Calculated properties

Within r²SCAN with HSE06's shift, a-Sn₀.₃₉In₀.₂₂Zn₀.₂₂Al₀.₁₇O₁.₅₈₅ (remark: a learned potential made the glass) is found to have an index of refraction at 633 nm of 2.004.